Simulation summary

Formula	Case	Method	Remark	Result
Rh(111) (clean)	band of the C-H stretch of CH bonded to two C and Rh (the lower in wavenumber of 2 such; one mode per cell) at the reacting site after the step RuCp2 → Ru(C5H5)* + C5H5*, 1.0 nm² cell	rev-vdW-DF2	the product may have lower forms	mean length of the stretching bonds 1.098 Å
ruthenium(0001) carrying a quarter monolayer of oxygen in hcp hollows, (2×2)	band of the Hf-Cl stretch of Cl bonded to Hf (one mode per cell) at the reacting site after the step HfCl4 → HfCl3* + Cl*, 1.0 nm² cell	r²SCAN+rVV10	the product may have lower forms	mean length of the stretching bonds 2.349 Å; Cartesian force constant between the bond's two atoms (along the bond) 12.6 eV/Å²
α-cristobalite SiO2(101) slab bearing 4.9 NH2 per square nanometer of surface	band of the Si-N stretch of NH2 bonded to Si (one mode per cell) at the reacting site after the step N-H* + Hf(NEtMe)4 → N-Hf(NEtMe)3* + HNEtMe, 1.6 nm² cell	rev-vdW-DF2	one of several forms of this termination; the product may have lower forms	mean length of the stretching bonds 1.695 Å
bare h-La2O3(0001)	band of the C-H stretch of CH3 bonded to N (the highest in wavenumber of 3 such; one mode per cell) at the reacting site after the step SiMe3(NMe2) → SiMe3* + NMe2*, 1.2 nm² cell	r²SCAN+rVV10	the product may have lower forms	mean length of the stretching bonds 1.100 Å; Cartesian force constant between the bond's two atoms (along the bond) 27.9 eV/Å²
amorphous InGaZnO4 with 6.9 OH per nm²	band of the Hf-O stretch of O bonded to Hf and In (mixed with the In-O stretch of O bonded to Hf and In; one mode per cell) at the reacting site after the step O-H* + O-HfCl3* → (O)2HfCl2* + HCl (earlier: HfCl4 binds at O-H and loses Cl as HCl), 1.2 nm² cell	GGA-PBEsol	one small patch, and a learned potential made the glass; the product may have lower forms	mean length of the stretching bonds 1.868 Å
Ir(111) (clean)	band of the antisymmetric Mo-Cl stretch of Cl bonded to Ir and Mo (one mode per cell) at the reacting site after the step MoOCl4 → MoOCl3* + Cl*, 1.0 nm² cell	GGA-PBEsol	the product may have lower forms	mean length of the stretching bonds 2.370 Å
Mo(110) (clean)	band of the B-Cl stretch of Cl bonded to B and Mo (mixed with the symmetric Mo-B stretch of B bonded to two Cl and three Mo; one mode per cell) at the reacting site after the step BCl3 → BCl2* + Cl*, 1.1 nm² cell	rev-vdW-DF2	the product may have lower forms	mean length of the stretching bonds 1.852 Å
hydroxylated m-ZrO2(-111) (4.5 μ-OH per nm²)	band of the Hf-O stretch of O bonded to Hf and three Zr (mixed with the Zr-O stretch of O bonded to Hf and three Zr; Zr-O stretch of O bonded to Hf and Zr; one mode per cell) at the reacting site before the step O-HfCl3* + H2O → O-HfCl2(OH)* + HCl (earlier: HfCl4 binds at O-H and loses Cl as HCl), 1.3 nm² cell	r²SCAN+rVV10	-	mean length of the stretching bonds 2.097 Å; Cartesian force constant between the bond's two atoms (along the bond) 6.2 eV/Å²
OH-covered monoclinic HfO2(-111) (2.3 terminal OH nm⁻², 2.3 bridging OH nm⁻²)	band of the Hf-O stretch of O bonded to three Hf and Mo (mixed with the Hf-O stretch of O bonded to Hf and Mo; Mo-O stretch of O bonded to three Hf and Mo; one mode per cell) at the reacting site before the step O-H* + O-MoO2Cl* → (O)2MoO2* + HCl (earlier: MoO2Cl2 binds at O-H and loses Cl as HCl), 1.3 nm² cell	GGA-PBEsol	other bonds also changed, which the equation doesn't show	mean length of the stretching bonds 2.169 Å
ZB ZnS(110) at a coverage of 1 H2S per top-layer Zn (2/3 as H2S*, 1/3 as SH* + H*)	band of the antisymmetric C-H stretch of CH3 bonded to Si (6 modes per cell) at the reacting site after the step S-H* + SiMe3(NMe2) → S-SiMe3* + HNMe2, 1.2 nm² cell	r²SCAN+rVV10	the product may have lower forms	mean length of the stretching bonds 1.093 Å; Cartesian force constant between the bond's two atoms (along the bond) 30.2 eV/Å²
β-Si3N4(0001) (NH2: 6.0 nm⁻², NH: 6.0 nm⁻²)	band of the C-C stretch of CH3 bonded to C (mixed with the rock of CH3 bonded to C; the higher in wavenumber of 2 such; 2 modes per cell) at the reacting site after the step N-H* + Hf(NEtMe)4 → N-Hf(NEtMe)3* + HNEtMe, 1.5 nm² cell	rev-vdW-DF2	the product may have lower forms	mean length of the stretching bonds 1.535 Å
otherwise H-passivated (110) surface of Si	band of the Ge-P stretch of PH2 bonded to Ge (one mode per cell) at the reacting site after the step PH3(g) → PH2* + H* (at two bonded surface atoms (bare Ge and bare Ge)), 1.3 nm² cell	r²SCAN+rVV10	the product may have lower forms	mean length of the stretching bonds 2.347 Å; Cartesian force constant between the bond's two atoms (along the bond) 8.0 eV/Å²
4H-SiC(0001), with one OH on each top Si atom	band of the antisymmetric C-H stretch of CH3 bonded to N (the lower in wavenumber of 2 such; 7 modes per cell) at the reacting site after the step O-H* + Hf(NMe2)4 → O-Hf(NMe2)3* + HNMe2, 1.0 nm² cell	r²SCAN+rVV10	an idealized termination; the product may have lower forms	mean length of the stretching bonds 1.102 Å; Cartesian force constant between the bond's two atoms (along the bond) 27.3 eV/Å²
Si0.5Ge0.5(100), with OH on each dimer's Si and H on its Ge, on alternate sides of the row	band of the O-H stretch of weakly hydrogen-bonded OH bonded to Si (2 modes per cell) at the reacting site after the step O-H* + HfCl4 → O-HfCl3* + HCl, 1.2 nm² cell	GGA-PBEsol	one random arrangement of the alloy; the product may have lower forms	mean length of the stretching bonds 0.976 Å
hydroxylated anatase TiO2(001), with 4.7 terminal OH per nm²	band of the Ti-O stretch of OH bonded to Ti (the lower in wavenumber of 2 such; 3 modes per cell), 1.3 nm² cell	rev-vdW-DF2	the real surface's full reconstruction is left out	mean length of the stretching bonds 1.853 Å
AlN(10-10) slab with a single H adsorbed on every top-layer N and a single OH on every top-layer Al	band of the antisymmetric Al-N stretch of NH bonded to three Al (2 modes per cell) at the reacting site before the step O-H* + MoO2Cl2 → O-MoO2Cl* + HCl, 0.9 nm² cell	GGA-PBEsol	-	mean length of the stretching bonds 1.891 Å